Calculated properties

crystal  case  theory  remark  distance from Zr to N (the 3 nearest N) [Å]  stretching force constant between Zr and N (the 3 nearest N) [eV/Å²]  distance from Zr to N (the 4th nearest N) [Å]  stretching force constant between Zr and N (the 4th nearest N) [eV/Å²]
2H-AlN  Zr(Al) defect, q = -1, spin state 2S = 2  DFT-HSE06  from a small supercell, whose images affect the defect strongly  2.11  13.1  2.35  6.0